Calculated properties

Q: What does DFT-r2SCAN give for a V5Si3/Si(110) stack, with Te segregation?
A: The interface energy is 1.69 J/m².

Task: estimate the r²SCAN+rVV10 result for hexagonal BN(0001)/hexagonal Co(0001) (remark: an idealized interface; this method failed its lab check).
Answer: inverse interface capacitance with frozen ions -5.5 m²/F and added equivalent oxide thickness with frozen ions -1.9 Å

Q: What does HSE06 + SOC give for the Al0.75Ga0.25As0.6875Sb0.3125/AlAs1−xSbx (x = 0.625) heterojunction grown on InP(110)?
A: The electron barrier from the first layer into the second is -0.168 eV, the hole barrier from the first layer into the second is -0.154 eV, the theoretical first layer's gap is 1.602 eV and the theoretical second layer's gap is 1.280 eV.

Q: What does DFT-HSE06 give for C substituting for As at the As-terminated ErAs(001)/GaAs(001) interface (1.56×10¹⁴ cm⁻²) (remark: the Fermi level reaches a band edge; an idealized interface; the same calculation in r2SCAN failed its lab check on Si and Ge)?
A: The electron barrier is 1.35 eV and the hole barrier is 0.00 eV.

Task: estimate the DFT-r2SCAN result for Al in place of Si at the interface of Y3Si5(0001) on Si(111) (1.3×10¹⁴ per cm²) (remark: the reference site may not be converged; an idealized interface; this method failed its lab check).
Answer: segregation energy (from the interior of Si) -0.91 eV, segregation energy (from the interior of Y3Si5) 0.04 eV and partition energy (inside Y3Si5 less inside Si) -0.95 eV

Q: What does r²SCAN+rVV10 with HSE06 band edges give for the antifluorite Rh2P(110)/orthorhombic Bi2S3(100) contact (remark: this method failed a lab check: a barrier's change between two metals on one substrate)?
A: The hole barrier is 1.54 eV.

Task: estimate the r²SCAN+rVV10 result for orthorhombic WTe2(001)/tetragonal CdAs2(100).
Answer: shortest distance across 3.01 Å and interface dipole -0.06 eV

Task: estimate the DFT-r2SCAN result for crystalline HfWN2 on amorphous ZrO2 (remark: a learned potential made the glass).
Answer: work function of the parted electrode 4.429 eV and unrelaxed work of separation 1.526 J/m²

Q: What does r²SCAN+rVV10 with HSE06 band edges give for cubic CaSe(100)/hexagonal SrP(10-10)?
A: The valence offset (film less substrate) is -1.51 eV and the conduction offset (film less substrate) is 0.20 eV.

Q: What does DFT-r2SCAN give for a film of Ni3W on a-HfO2 (remark: a learned potential made the glass; this method failed a lab check: effective work function on HfO₂)?
A: The effective work function is 4.248 eV.

Q: What does r²SCAN with HSE06 band edges give for a film of Ca3Co on a-HfO2 (remark: a learned potential made the glass; doubtful)?
A: The hole barrier is 4.567 eV.

Q: What does r²SCAN+rVV10 give for Ti(0001) on HfSi(210) (FeB structure)?
A: The spacing is 1.85 Å.